## Mo3Se3Te (space group R-3), random solid solution
r²SCAN results
ΔH_mix: 9.5 meV per atom
regular-solution interaction parameter: 0.088 eV per shared site
ρ_calc: 6.65 g/cm3
relative volume deviation from Vegard's law: 0.3 %

## HfMnAl (space group P6_3/mmc), random solid solution
r²SCAN results
ΔH_mix: -24.7 meV per atom
regular-solution interaction parameter: -0.148 eV per shared site
ρ_calc: 8.68 g/cm3
relative volume deviation from Vegard's law: 1.0 %

## Ce0.743Zr0.257O2 (space group Fm-3m), random solid solution
r²SCAN results
ΔH_mix: 24.8 meV per atom
regular-solution interaction parameter: 0.389 eV per shared site
ρ_calc: 6.85 g/cm3
relative volume deviation from Vegard's law: 1.1 %

## BaMgAgGe2 (space group I4/mmm), random solid solution
r²SCAN results
ΔH_mix: -6.9 meV per atom
regular-solution interaction parameter: -0.069 eV per shared site
ρ_calc: 5.80 g/cm3
relative volume deviation from Vegard's law: -0.4 %

## V0.5Sc0.5N (space group Fm-3m), random solid solution
r²SCAN results
ΔH_mix: 28.2 meV per atom
regular-solution interaction parameter: 0.225 eV per shared site
net spin magnetic moment per atom: 0.00 μ_B/atom
ρ_calc: 5.09 g/cm3
relative volume deviation from Vegard's law: 0.0 %

## In0.75Fe1.25O3 (space group R-3c), random solid solution
r2SCAN+U results
ΔH_mix: 43.2 meV per atom
regular-solution interaction parameter: 0.461 eV per shared site
ρ_calc: 6.08 g/cm3
relative volume deviation from Vegard's law: 0.5 %

## Cu2Zn0.25Mn0.75SiS4 (space group Pmn2_1), random solid solution
r²SCAN results
ΔH_mix: 0.4 meV per atom
regular-solution interaction parameter: 0.018 eV per shared site
net spin magnetic moment per atom: 0.00 μ_B/atom
ρ_calc: 3.87 g/cm3
relative volume deviation from Vegard's law: 0.0 %

## Cr0.125Mo0.875Te2 (space group P6_3/mmc), random solid solution
r2SCAN+rVV10 results
ΔH_mix: 15.7 meV per atom
regular-solution interaction parameter: 0.430 eV per shared site
ρ_calc: 7.43 g/cm3
relative volume deviation from Vegard's law: 0.0 %

## Ga0.633Ru0.367P (space group F-43m), random alloy
r²SCAN results
ΔH_mix: 146.4 meV per atom
regular-solution interaction parameter: 1.261 eV per shared site
net spin magnetic moment per atom: 0.00 μ_B/atom
ρ_calc: 4.83 g/cm3
relative volume deviation from Vegard's law: 0.7 %

## Zr1.875Rh1.125N4 (space group Pnma), random alloy
r²SCAN results
ΔH_mix: 100.7 meV per atom
regular-solution interaction parameter: 1.003 eV per shared site
net spin magnetic moment per atom: 0.06 μ_B/atom
ρ_calc: 7.04 g/cm3
relative volume deviation from Vegard's law: -0.7 %

## AlP0.636Sb0.364 (space group F-43m), random solid solution
r2SCAN+rVV10 results
ΔH_mix: 54.4 meV per atom
regular-solution interaction parameter: 0.470 eV per shared site
ρ_calc: 3.25 g/cm3
relative volume deviation from Vegard's law: -0.5 %

## Cr0.033B0.967As (space group F-43m), random solid solution
r²SCAN results
ΔH_mix: 42.5 meV per atom
regular-solution interaction parameter: 2.640 eV per shared site
net spin magnetic moment per atom: 0.05 μ_B/atom
ρ_calc: 5.18 g/cm3
relative volume deviation from Vegard's law: 0.1 %